Calculated properties

Q: What does DFT (r2SCAN) give for Co on Ru's site at the coherent twin boundary on (10-11) in Ru (P63/mmc)?
A: The m_Co at the tighter site of the fault plane is 1.46 Bohr magnetons and the local magnetic moment on Co in the bulk-like region away from the fault is 1.57 Bohr magnetons.

Q: What does DFT (PBEsol) give for the solute Co on the (100) surface of Cu (Fm-3m) (unreconstructed vicinal (9 -1 1) surface, steps along [011], terrace width 11.4 Å, one Co per 7.6 Å of step length, Co adatom attached to the step)?
A: The Co site moment, m(Co) is 1.8 Bohr magnetons.